Calculated properties

Q: What does PET-OMAD-S (machine-learned potential) give for HfScZnGa in F-43m, cubic?
A: The GH is 41.77 GPa, the Hill Young's modulus EH is 109.9 GPa, the elastic tensor component C11 is 180.7 GPa, the elastic tensor component C12 is 28.09 GPa, the elastic tensor component C13 is 88.08 GPa and the elastic tensor component C33 is 121.4 GPa.

Task: estimate the PBEsol result for TiInSeS in R3m (on the lattice of ZrInSeS).
Answer: ρ0λ within the basal plane 13.97 10⁻¹⁶ Ω m² and ρ × λ parallel to the c axis 58.37 10⁻¹⁶ Ω m²

Q: What does r²SCAN-L give for TaZnAg in P4/nmm, tetragonal?
A: The DOS near EF (about ±0.2 eV) is 0.572 states/eV per atom.

Task: estimate the PET-OMat-S (machine-learned potential) result for ordered YP0.25Sb0.75 in Cmmm, orthorhombic.
Answer: lowest zone-centre optic mode frequency (negative when imaginary) 69.33 cm-1

Task: estimate the r2SCAN result for LiMg2NS in P4/mmm, tetragonal.
Answer: computed band gap 2.36 eV

Q: What does r²SCAN-L give for NaSrRhF6 in P312 (remark: doubtful)?
A: The electron effective mass is 5.10 m_0.

Task: estimate the RPA@r²SCAN result for TaMo2WN4 in Amm2.
Answer: ΔH_mix relative to Mo3WN4 (P-6m2) and Ta3WN4 (P-6m2) -10.08 meV atom⁻¹

Q: What does HSE06 give for MgPb3Sn2Te6 in C2/m, monoclinic?
A: The atomic volume is 32.4 Å3/atom.

Task: estimate the TPSS result for Hf2TiSb in P4/mmm, tetragonal.
Answer: ΔHf -0.33 eV per atom

Task: estimate the HSE06 result for La2Ga3Ge in Pmm2, orthorhombic.
Answer: atomic volume 23.5 Å3/atom

Task: estimate the r2SCAN result for HfGaAl2 in I4/mmm, tetragonal.
Answer: crystal density 7.377 g cm⁻³, mean distance to the closest neighbouring atom 2.747 Å, lattice parameter along the a axis 3.885 Å, unit-cell parameter c 9.012 Å and avg. NN distance at the Hf site (12 neighbors) 2.899 Å

Q: What does HSE06 give for Zn2SnTe4 in I-4?
A: The elastic tensor component C13 is 19.81 GPa, the elastic tensor component C33 is 44.65 GPa, the elastic tensor component C44 is 23.09 GPa, the ν_VRH is 0.239, the isotropic aggregate VP is 3.113 km s⁻¹ and the polycrystalline shear wave velocity is 1.822 km s⁻¹.

Task: estimate the rev-vdW-DF2 result for VAu2 in Cmcm.
Answer: computed band gap 0.00 eV

Task: estimate the r²SCAN+D3(BJ) result for BaPtSi3 in I4mm, tetragonal.
Answer: DOS near EF (about ±0.2 eV) 0.310 states/eV per atom

Q: What does HSE06 give for ordered CaHg0.5Zn0.5Se2 in R3m, rhombohedral (remark: without LO-TO splitting)?
A: The ω_max(Γ) is 262 cm-1.

Q: What does PBEsol give for CsLaIn2I6 in R3 (+1.6% biaxial strain in the (0001) plane)?
A: The computed minimum vertical band gap is 2.094 eV.